According to a collision-limit estimate on ωB97M(2)//PBE0-D3(BJ), the gas-phase reaction GaEt3(NCMe) → GaEt3 + MeCN (NCMe: acetonitrile) (remark: not checked against measurements) has a log10 of an upper bound on the high-pressure rate constant in s⁻¹ (200 °C) of 11.9 and a log10 of an upper bound on the high-pressure rate constant in s⁻¹ (300 °C) of 12.8.
According to PBE0-D3(BJ)//ωB97X-D3(BJ), the gas-phase dissociative ionization e⁻ + Ir(SiH3)(CO)2 → Ir(CO)2⁺ + SiH3 + 2 e⁻ (remark: not checked against measurements; a ground state's spin is unsure) has a thermochemical threshold energy at 0 K of 11.26 eV.
At the HSE06 on r2SCAN geometries level, an O atom (bonded to 3 In and 1 Zn; 3.39 Å from the defect) at an O vacancy (charge 0; the missing O was bonded to 3 In and 1 Zn; nearest metals In at 1.7 Å, In at 1.8 Å, In at 2.7 Å, Zn at 2.7 Å and In at 3.6 Å) in amorphous In-Ga-Zn-O (In:Ga:Zn = 5:1:3) (remark: such values missed their lab check; a learned potential made the glass; the sign means little, as η is near 1) shows a quadrupole coupling C_Q of ¹⁷O of 2.29 MHz.
At the PBEsol on HSE06 geometries level, iron on the silicon site in 4H-SiC in P63mc, no. 186 (4H polytype, charge state 0, S = 2, hexagonal Si site, approximately Cs symmetry) shows a net spin on all the C atoms of 0.59 electrons, a net spin on all the Fe atoms of 3.07 electrons and a net spin on all the Si atoms of 0.34 electrons.
At the PBE0-D3(BJ)//ωB97X-D3(BJ) level, the gas-phase dissociative ionization e⁻ + AlH2(OEt) → AlH2⁺ + OEt + 2 e⁻ (remark: not checked against measurements; a structure keeps a stray imaginary mode) shows a thermochemical threshold energy at 0 K of 11.84 eV.
According to r2SCAN with semicore states, an O atom (bonded to 2 In and 2 Zn at 1.93 to 2.47 Å) in amorphous In-Ga-Zn-O (In:Ga:Zn = 4:2:3) (defect-free quenched configuration #6) (remark: such values missed their lab check; a learned potential made the glass) has a quadrupole coupling C_Q of ¹⁷O of 4.19 MHz.
According to r2SCAN + spin-orbit coupling, Y3Cu4Si4 in Immm (r2SCAN structure, axes a < b < c) has a ballistic conductance per area (across the (001) plane) of 0.180 ×10¹⁵ S/m², a ballistic conductance per area (across the (100) plane) of 0.298 ×10¹⁵ S/m², a ballistic conductance per area (across the (010) plane) of 0.228 ×10¹⁵ S/m², a ballistic conductance per area (across the (110) plane) of 0.299 ×10¹⁵ S/m², a ballistic conductance per area (across the (101) plane) of 0.292 ×10¹⁵ S/m² and a ballistic conductance per area (across the (011) plane) of 0.230 ×10¹⁵ S/m².
According to r2SCAN+rVV10, a Hf atom (bonded to 4 O, and to 2 Cu of the surface) of intact adsorbed Hf(OMe)4 on adsorbate-free Cu(111) (θ = 1.14 nm⁻²) has a shortest bond length Hf-O of 1.89 Å, a longest bond length Hf-O of 2.06 Å, a shortest bond length Hf-Cu (to the surface) of 2.82 Å, a longest bond length Hf-Cu (to the surface) of 3.12 Å and a height above the adsorbate-free surface's top heavy atom of 2.6 Å.
According to r²SCAN, the 13 O atoms (those within 4 Å of the defect) at an O vacancy holding one H (charge +1; as H on metal; the missing O was bonded to 1 In and 2 Ga; nearest metals Ga at 1.9 Å, In at 2.0 Å, Ga at 2.9 Å, In at 3.1 Å and Zn at 3.3 Å) in amorphous In-Ga-Zn-O (In:Ga:Zn = 1:2:1) (remark: not checked against measurements; a learned potential made the glass; includes a lasting rearrangement of the glass; without the cell's charged background, about 0.2 eV higher per unit of positive charge) has a mean initial-state O 1s binding-energy shift (relative to the same atoms without the defect) of 0.00 eV.
At the r2SCAN+rVV10 level, a shorted capacitor of polar (Pca21) HfO2 (001) between CoAl(110) electrodes (8 cation planes thick, CsCl-type CoAl strained to fit the film, abrupt single-domain model, polarization counted from cubic fluorite) (remark: not checked against measurements; the electrode is strained by up to 7.3%) shows an out-of-plane polarization in the film's middle as a share of the bulk's of 118 %.
According to r2SCAN+rVV10, the reaction CH3* + H* → CH4(g) (recombinative desorption) at facing atoms of two dimer rows (Ge-CH3 and Ge-H) on otherwise H-covered Si(001)-2×1 (2.36 nm² cell) has a zero-point correction to the activation barrier (from the start of the path) of -0.07 eV.
At the PBE0-D3(BJ)/SMD//B3LYP-D4 with 12 explicit outer waters level, [Co(NH3)2(H2O)4]²⁺ + NH3 ⇌ [Co(NH3)3(H2O)3]²⁺ + H2O in water (remark: the same calculation in ωB97M-V/SMD missed its lab check; the method's mean absolute error on like measurements is 2.2 log units) shows a log10 of the binding constant at 25 °C of 2.3.
At the LAK on r2SCAN geometries level, a Ga atom (bonded to 4 O at 1.84 to 1.88 Å) in gallium zinc oxide (amorphous, 5 Ga per 1 Zn) (defect-free quenched configuration #2) (remark: such values missed their lab check; a learned potential made the glass; the sign means little, as η is near 1) shows a quadrupole coupling C_Q of ⁷¹Ga of 14.1 MHz.
According to r²SCAN, an In atom (bonded to 5 O; 2.07 Å from the defect) at an O vacancy (charge +2; the missing O was bonded to 2 In and 1 Ga; nearest metals In at 2.1 Å, In at 2.4 Å, Ga at 2.6 Å, Ga at 3.6 Å and In at 3.7 Å) in indium gallium oxide (amorphous, 1 In per 1 Ga) (remark: such values missed their lab check, which had only other elements; a learned potential made the glass; includes a lasting rearrangement of the glass) has a quadrupole coupling C_Q of ¹¹⁵In of -269 MHz and a field-gradient asymmetry η of 0.46.
According to PBEsol, the band of the antisymmetric N-H stretch of weakly hydrogen-bonded NH2 bonded to Si (7 modes per cell) at the reacting site before the step N-H* + MoF6 → N-MoF5* + HF on NH2/NH-terminated β-Si3N4(0001) (6.0 NH2 nm⁻², 6.0 NH nm⁻²) (simulation cell of 1.5 nm²) (remark: such values missed their lab check in r2SCAN+rVV10) has a harmonic wavenumber (intensity-weighted mean) of 3509 cm-1.
According to r2SCAN+rVV10//rev-vdW-DF2, Ta(CH3NCH2)(N(CH3)2)4 adsorbed on Al-terminated Al3Ta(110) (remark: the same calculation in rev-vdW-DF2 missed its lab check) has a formation energy (against Ta(s), CH4(g), NH3(g) and H2(g)) of 8.69 eV.